the gas-phase reaction MoOF4 + Si(OH)(NH2)3 → MoO(OSi(NH2)3)F3 + HF (second reactant: a molecular model of a silanol on nitride; surface modeled: silicon nitride) was studied in transition-state theory with Eckart tunneling on ωB97M-V//ωB97X-D3(BJ) (remark: not checked against measurements), where its log10 k at 100 °C (high-pressure limit, k in cm³ molecule⁻¹ s⁻¹) equals -15.4, its log10 k at 200 °C (high-pressure limit, k in cm³ molecule⁻¹ s⁻¹) equals -15.4, its log10 k at 300 °C (high-pressure limit, k in cm³ molecule⁻¹ s⁻¹) equals -15.4 and its log10 k at 400 °C (high-pressure limit, k in cm³ molecule⁻¹ s⁻¹) equals -15.4.
Within transition-state theory with Eckart tunneling on PBE0-D3(BJ)//ωB97X-D3(BJ), the gas-phase reaction WCl5 + Si(OH)2(OSiH3)2 → W(OSi(OH)(OSiH3)2)Cl4 + HCl (second reactant: a molecular model of a geminal silanol; surface modeled: silica) (remark: not checked against measurements; overstated, as the saddle lies below the reactants; strong spin-orbit coupling is left out) is found to have a log10 k at 100 °C (high-pressure limit, k in cm³ molecule⁻¹ s⁻¹) of -14.1, a log10 k at 200 °C (high-pressure limit, k in cm³ molecule⁻¹ s⁻¹) of -14.6, a log10 k at 300 °C (high-pressure limit, k in cm³ molecule⁻¹ s⁻¹) of -14.9 and a log10 k at 400 °C (high-pressure limit, k in cm³ molecule⁻¹ s⁻¹) of -15.1.
the gas-phase proton-transfer reaction NbF5 + HCOOH → Nb(HCOO)F4 + HF was studied in transition-state theory with Eckart tunneling on CCSD(T)//ωB97X-D3(BJ) (remark: the same calculation in ωB97M-V missed its lab check on rates; overstated, as the saddle lies below the reactants; its basis overbinds saddles with such heavy atoms, so the barrier is probably too low), where its log10 k at 100 °C (high-pressure limit, k in cm³ molecule⁻¹ s⁻¹) equals -14.0, its log10 k at 200 °C (high-pressure limit, k in cm³ molecule⁻¹ s⁻¹) equals -14.1, its log10 k at 300 °C (high-pressure limit, k in cm³ molecule⁻¹ s⁻¹) equals -14.2 and its log10 k at 400 °C (high-pressure limit, k in cm³ molecule⁻¹ s⁻¹) equals -14.1.
the gas-phase oxidative addition Rh(C2H4)(acac) + NH3 → RhH(C2H4)(acac)(NH2) (acac: acetylacetonate) was studied in transition-state theory with Eckart tunneling on PW6B95-D3(BJ)//ωB97X-D3(BJ) (remark: the same calculation in ωB97M-V missed its lab check on rates; may be far slower at low pressure; the pair may be trapped as a complex), where its log10 k at 100 °C (high-pressure limit, k in cm³ molecule⁻¹ s⁻¹) equals -15.9, its log10 k at 200 °C (high-pressure limit, k in cm³ molecule⁻¹ s⁻¹) equals -15.5, its log10 k at 300 °C (high-pressure limit, k in cm³ molecule⁻¹ s⁻¹) equals -15.1 and its log10 k at 400 °C (high-pressure limit, k in cm³ molecule⁻¹ s⁻¹) equals -14.8.
the gas-phase abstraction Rh(Me-amd)(CO)2 + OH → Rh(CH3NC(CH2)NCH3)(CO)2 + H2O (Me-amd: N,N'-dimethylacetamidinate) was studied in transition-state theory with Eckart tunneling on PW6B95-D3(BJ)//ωB97X-D3(BJ) (remark: not checked against measurements; overstated, as the saddle lies below the reactants), where its log10 k at 100 °C (high-pressure limit, k in cm³ molecule⁻¹ s⁻¹) equals -11.9, its log10 k at 200 °C (high-pressure limit, k in cm³ molecule⁻¹ s⁻¹) equals -12.5, its log10 k at 300 °C (high-pressure limit, k in cm³ molecule⁻¹ s⁻¹) equals -12.8 and its log10 k at 400 °C (high-pressure limit, k in cm³ molecule⁻¹ s⁻¹) equals -13.0.
the gas-phase reaction Si(OCH3)3(CH2CH2CH3) + cyclo[OSiH2OSiH2OSiH2] → Si(OCH3)2(CH2CH2CH3)(OSiH2OSiH2OSiH2OCH3) (second reactant: a molecular model of a siloxane ring of three Si; surface modeled: silica) was studied in transition-state theory with Eckart tunneling on PW6B95-D3(BJ)//ωB97X-D3(BJ) (remark: not checked against measurements; a lower saddle may exist), where its log10 k at 100 °C (high-pressure limit, k in cm³ molecule⁻¹ s⁻¹) equals -21.8, its log10 k at 200 °C (high-pressure limit, k in cm³ molecule⁻¹ s⁻¹) equals -20.8, its log10 k at 300 °C (high-pressure limit, k in cm³ molecule⁻¹ s⁻¹) equals -20.1 and its log10 k at 400 °C (high-pressure limit, k in cm³ molecule⁻¹ s⁻¹) equals -19.5.
IrH(CO)4 + SiH4 → Ir(SiH3)(CO)4 + H2 (silylation, gas phase) was studied in transition-state theory with Eckart tunneling on r²SCAN-D4//ωB97X-D3(BJ) (remark: not checked against measurements), where its log10 k at 100 °C (high-pressure limit, k in cm³ molecule⁻¹ s⁻¹) equals -43.4, its log10 k at 200 °C (high-pressure limit, k in cm³ molecule⁻¹ s⁻¹) equals -37.1, its log10 k at 300 °C (high-pressure limit, k in cm³ molecule⁻¹ s⁻¹) equals -32.9 and its log10 k at 400 °C (high-pressure limit, k in cm³ molecule⁻¹ s⁻¹) equals -29.9.
Al(CH3)3 + (CH3)3CNH2 → Al((CH3)3CNH)(CH3)2 + CH4 (protonolysis, gas phase) was studied in transition-state theory with Eckart tunneling on ωB97M-V//ωB97X-D3(BJ) (remark: this method missed its lab check on rates), where its log10 k at 100 °C (high-pressure limit, k in cm³ molecule⁻¹ s⁻¹) equals -17.3, its log10 k at 200 °C (high-pressure limit, k in cm³ molecule⁻¹ s⁻¹) equals -16.9, its log10 k at 300 °C (high-pressure limit, k in cm³ molecule⁻¹ s⁻¹) equals -16.5 and its log10 k at 400 °C (high-pressure limit, k in cm³ molecule⁻¹ s⁻¹) equals -16.3.
Within transition-state theory with Eckart tunneling on ωB97M-V//ωB97X-D3(BJ), the gas-phase reaction SiCl(CH3)3 + SiH(NH2)3 → SiH(CH3)3 + SiCl(NH2)3 (second reactant: a molecular model of a hydride on nitride; surface modeled: silicon nitride) (remark: not checked against measurements) is found to have a log10 k at 100 °C (high-pressure limit, k in cm³ molecule⁻¹ s⁻¹) of -35.5, a log10 k at 200 °C (high-pressure limit, k in cm³ molecule⁻¹ s⁻¹) of -31.3, a log10 k at 300 °C (high-pressure limit, k in cm³ molecule⁻¹ s⁻¹) of -28.5 and a log10 k at 400 °C (high-pressure limit, k in cm³ molecule⁻¹ s⁻¹) of -26.5.
Within transition-state theory with Eckart tunneling on r²SCAN-D4//ωB97X-D3(BJ), the gas-phase reaction MoH2Cp2 + Si(NH2)4 → MoH2(NHSi(NH2)3)Cp + CpH (second reactant: a molecular model of an amino group; surface modeled: silicon nitride) (remark: not checked against measurements; another of the model's groups binds in the highest saddle, which may lie too low) is found to have a log10 k at 100 °C (high-pressure limit, k in cm³ molecule⁻¹ s⁻¹) of -36.1, a log10 k at 200 °C (high-pressure limit, k in cm³ molecule⁻¹ s⁻¹) of -31.7, a log10 k at 300 °C (high-pressure limit, k in cm³ molecule⁻¹ s⁻¹) of -28.9 and a log10 k at 400 °C (high-pressure limit, k in cm³ molecule⁻¹ s⁻¹) of -26.8.
Within transition-state theory with Eckart tunneling on ωB97M-V//ωB97X-D3(BJ), the gas-phase oxidative addition Ir(Me-amd)(CO)2 + H2 → IrH2(Me-amd)(CO)2 (Me-amd: N,N'-dimethylacetamidinate) (remark: this method missed its lab check on rates; may be far slower at low pressure) is found to have a log10 k at 100 °C (high-pressure limit, k in cm³ molecule⁻¹ s⁻¹) of -22.9, a log10 k at 200 °C (high-pressure limit, k in cm³ molecule⁻¹ s⁻¹) of -20.6, a log10 k at 300 °C (high-pressure limit, k in cm³ molecule⁻¹ s⁻¹) of -19.1 and a log10 k at 400 °C (high-pressure limit, k in cm³ molecule⁻¹ s⁻¹) of -18.0.
the gas-phase protolysis Pt(MeCp)(CH3)3 + CH3CH(CH3)OH → Pt(CH3CH(CH3)O)(MeCp)(CH3)2 + CH4 was studied in transition-state theory with Eckart tunneling on PBE0-D3(BJ)//ωB97X-D3(BJ) (remark: the same calculation in ωB97M-V missed its lab check on rates), where its log10 k at 100 °C (high-pressure limit, k in cm³ molecule⁻¹ s⁻¹) equals -39.6, its log10 k at 200 °C (high-pressure limit, k in cm³ molecule⁻¹ s⁻¹) equals -34.8, its log10 k at 300 °C (high-pressure limit, k in cm³ molecule⁻¹ s⁻¹) equals -31.6 and its log10 k at 400 °C (high-pressure limit, k in cm³ molecule⁻¹ s⁻¹) equals -29.3.
Within transition-state theory with Eckart tunneling on ωB97M-V//ωB97X-D3(BJ), the gas-phase ligand exchange Ni(acac)2 + BH3 → NiH(acac) + BH2OC(CH3)(CHC(CH3)(O)) (acac: acetylacetonate) (remark: not checked against measurements; a ground state's spin is unsure) is found to have a log10 k at 100 °C (high-pressure limit, k in cm³ molecule⁻¹ s⁻¹) of -18.1, a log10 k at 200 °C (high-pressure limit, k in cm³ molecule⁻¹ s⁻¹) of -17.2, a log10 k at 300 °C (high-pressure limit, k in cm³ molecule⁻¹ s⁻¹) of -16.5 and a log10 k at 400 °C (high-pressure limit, k in cm³ molecule⁻¹ s⁻¹) of -16.0.
the bimolecular gas-phase exchange RhCl(CO)2 + Si2H6 → RhH(CO)2 + SiH3SiH2Cl was studied in transition-state theory with Eckart tunneling on CCSD(T)//ωB97X-D3(BJ) (remark: not checked against measurements; one step's saddle wasn't found in DFT; overstated, as the saddle lies below the reactants; the pair may be trapped as a complex; its basis overbinds saddles with such heavy atoms, so the barrier is probably too low), where its log10 k at 100 °C (high-pressure limit, k in cm³ molecule⁻¹ s⁻¹) equals -9.5, its log10 k at 200 °C (high-pressure limit, k in cm³ molecule⁻¹ s⁻¹) equals -9.7, its log10 k at 300 °C (high-pressure limit, k in cm³ molecule⁻¹ s⁻¹) equals -10.3 and its log10 k at 400 °C (high-pressure limit, k in cm³ molecule⁻¹ s⁻¹) equals -10.9.
Within transition-state theory with Eckart tunneling on r²SCAN-D4//ωB97X-D3(BJ), the ligand-exchange reaction Ir(acac)(CO)2 + SiH2Cl2 → IrCl(CO)2 + SiH2ClOC(CH3)(CHC(CH3)(O)) in the gas phase (acac: acetylacetonate) (remark: not checked against measurements) is found to have a log10 k at 100 °C (high-pressure limit, k in cm³ molecule⁻¹ s⁻¹) of -27.8, a log10 k at 200 °C (high-pressure limit, k in cm³ molecule⁻¹ s⁻¹) of -25.1, a log10 k at 300 °C (high-pressure limit, k in cm³ molecule⁻¹ s⁻¹) of -23.4 and a log10 k at 400 °C (high-pressure limit, k in cm³ molecule⁻¹ s⁻¹) of -22.1.
Within transition-state theory with Eckart tunneling on r²SCAN-D4//ωB97X-D3(BJ), the gas-phase abstraction Rh(MeCp)(chd) + H → Rh(cyclo[C(CH2)CHCHCHCH])(chd) + H2 (chd: 1,3-cyclohexadiene) (remark: not checked against measurements) is found to have a log10 k at 100 °C (high-pressure limit, k in cm³ molecule⁻¹ s⁻¹) of -11.2, a log10 k at 200 °C (high-pressure limit, k in cm³ molecule⁻¹ s⁻¹) of -11.2, a log10 k at 300 °C (high-pressure limit, k in cm³ molecule⁻¹ s⁻¹) of -11.1 and a log10 k at 400 °C (high-pressure limit, k in cm³ molecule⁻¹ s⁻¹) of -11.1.
Within transition-state theory with Eckart tunneling on PBE0-D3(BJ)//ωB97X-D3(BJ), the bimolecular gas-phase exchange TiBr4 + Al(C2H5)3 → Ti(C2H5)Br3 + Al(C2H5)2Br (remark: not checked against measurements; overstated, as the saddle lies below the reactants) is found to have a log10 k at 100 °C (high-pressure limit, k in cm³ molecule⁻¹ s⁻¹) of -13.4, a log10 k at 200 °C (high-pressure limit, k in cm³ molecule⁻¹ s⁻¹) of -13.9, a log10 k at 300 °C (high-pressure limit, k in cm³ molecule⁻¹ s⁻¹) of -14.2 and a log10 k at 400 °C (high-pressure limit, k in cm³ molecule⁻¹ s⁻¹) of -14.4.
Within transition-state theory with Eckart tunneling on r²SCAN-D4//ωB97X-D3(BJ), the gas-phase proton-transfer reaction Al(CH3)2Cl + N2H4 → Al(NH2NH)(CH3)Cl + CH4 (remark: the same calculation in ωB97M-V missed its lab check on rates) is found to have a log10 k at 100 °C (high-pressure limit, k in cm³ molecule⁻¹ s⁻¹) of -14.4, a log10 k at 200 °C (high-pressure limit, k in cm³ molecule⁻¹ s⁻¹) of -14.4, a log10 k at 300 °C (high-pressure limit, k in cm³ molecule⁻¹ s⁻¹) of -14.3 and a log10 k at 400 °C (high-pressure limit, k in cm³ molecule⁻¹ s⁻¹) of -14.3.
Within transition-state theory with Eckart tunneling on ωB97M-V//ωB97X-D3(BJ), the bimolecular gas-phase exchange NbBr5 + SiH2Cl2 → NbBr4Cl + SiH2BrCl (remark: not checked against measurements) is found to have a log10 k at 100 °C (high-pressure limit, k in cm³ molecule⁻¹ s⁻¹) of -25.3, a log10 k at 200 °C (high-pressure limit, k in cm³ molecule⁻¹ s⁻¹) of -23.2, a log10 k at 300 °C (high-pressure limit, k in cm³ molecule⁻¹ s⁻¹) of -21.8 and a log10 k at 400 °C (high-pressure limit, k in cm³ molecule⁻¹ s⁻¹) of -20.7.
Within transition-state theory with Eckart tunneling on PBE0-D3(BJ)//ωB97X-D3(BJ), the gas-phase protolysis Ga(C2H5)3 + CH3OH → Ga(C2H5)2(CH3O) + C2H6 (remark: the same calculation in ωB97M-V missed its lab check on rates) is found to have a log10 k at 100 °C (high-pressure limit, k in cm³ molecule⁻¹ s⁻¹) of -18.0, a log10 k at 200 °C (high-pressure limit, k in cm³ molecule⁻¹ s⁻¹) of -17.3, a log10 k at 300 °C (high-pressure limit, k in cm³ molecule⁻¹ s⁻¹) of -16.8 and a log10 k at 400 °C (high-pressure limit, k in cm³ molecule⁻¹ s⁻¹) of -16.4.
O + SiH2Cl2 → OH + SiHCl2 (abstraction, gas phase) was studied in transition-state theory with Eckart tunneling on PW6B95-D3(BJ)//ωB97X-D3(BJ), where its log10 k at 100 °C (high-pressure limit, k in cm³ molecule⁻¹ s⁻¹) equals -10.7, its log10 k at 200 °C (high-pressure limit, k in cm³ molecule⁻¹ s⁻¹) equals -10.8, its log10 k at 300 °C (high-pressure limit, k in cm³ molecule⁻¹ s⁻¹) equals -10.9 and its log10 k at 400 °C (high-pressure limit, k in cm³ molecule⁻¹ s⁻¹) equals -10.9.
the gas-phase abstraction Ir(EtCp)(cod) + OH → Ir(cyclo[CH2CH2CHCHCH2CHCHCH])(EtCp) + H2O (cod: 1,5-cyclooctadiene) was studied in transition-state theory with Eckart tunneling on ωB97M-V//ωB97X-D3(BJ) (remark: not checked against measurements; overstated, as the saddle lies below the reactants), where its log10 k at 100 °C (high-pressure limit, k in cm³ molecule⁻¹ s⁻¹) equals -11.3, its log10 k at 200 °C (high-pressure limit, k in cm³ molecule⁻¹ s⁻¹) equals -11.7, its log10 k at 300 °C (high-pressure limit, k in cm³ molecule⁻¹ s⁻¹) equals -11.9 and its log10 k at 400 °C (high-pressure limit, k in cm³ molecule⁻¹ s⁻¹) equals -12.1.
Within transition-state theory with Eckart tunneling on ωB97M-V//ωB97X-D3(BJ), Hf(CH3O)4 + Si2H6 → Hf(CH3O)3(SiH3) + SiH3OCH3 (silylation, gas phase) (remark: not checked against measurements) is found to have a log10 k at 100 °C (high-pressure limit, k in cm³ molecule⁻¹ s⁻¹) of -26.6, a log10 k at 200 °C (high-pressure limit, k in cm³ molecule⁻¹ s⁻¹) of -24.1, a log10 k at 300 °C (high-pressure limit, k in cm³ molecule⁻¹ s⁻¹) of -22.4 and a log10 k at 400 °C (high-pressure limit, k in cm³ molecule⁻¹ s⁻¹) of -21.1.
the gas-phase insertion Pt(CH3)3Cp + SiH2 → Pt(SiH2CH3)(CH3)2Cp was studied in transition-state theory with Eckart tunneling on r²SCAN-D4//ωB97X-D3(BJ) (remark: the same calculation in ωB97M-V missed its lab check on rates; may be far slower at low pressure), where its log10 k at 100 °C (high-pressure limit, k in cm³ molecule⁻¹ s⁻¹) equals -12.0, its log10 k at 200 °C (high-pressure limit, k in cm³ molecule⁻¹ s⁻¹) equals -12.7, its log10 k at 300 °C (high-pressure limit, k in cm³ molecule⁻¹ s⁻¹) equals -13.0 and its log10 k at 400 °C (high-pressure limit, k in cm³ molecule⁻¹ s⁻¹) equals -13.2.